[PBEsol] α-cristobalite SiO2(101) with 4.9 single silanols per nm², band of the antisymmetric C-H stretch of CH3 bonded to Si (6 modes per cell) at the reacting site after the step O-H* + SiMe3(NMe2) → O-SiMe3* + HNMe2, 1.6 nm² cell (remark: not checked against measurements; the product may have lower forms): infrared intensity (per cell, field normal to the surface) = 8.9 km/mol
[r²SCAN+rVV10] (NH₂ + H)/Si(100)-(2×1) with one pair on every dimer and all pairs oriented alike along the row, band of the wag of NH2 bonded to Si (the higher in wavenumber of 2 such; one mode per cell) at the reacting site after the step N-H* + MoO2Cl2 → N-MoO2Cl* + HCl, A_cell = 1.2 nm² (remark: not checked against measurements; the product may have lower forms): infrared intensity (per cell, field normal to the surface) = 25 km/mol